DFT results

Crystal & Space group & Case & Theory & Isotropic ¹³C hyperfine coupling a [MHz] & Axial ¹³C hyperfine coupling b (A∥ = a + 2b) [MHz] & Net spin on the atom (in its Voronoi cell) [electrons] \\
\hline
4H-SiC & P63mc & B on C's site, 4H polytype, charge 0, spin 1/2, on the quasi-cubic site of C, about C1 symmetry, nucleus: C with 4 Si at 1.87 to 1.89 Å, 3.07 Å from the atom with the most spin & DD-PBE0 on HSE06 geometries & 2.61 & 2.80 & 0.025 \\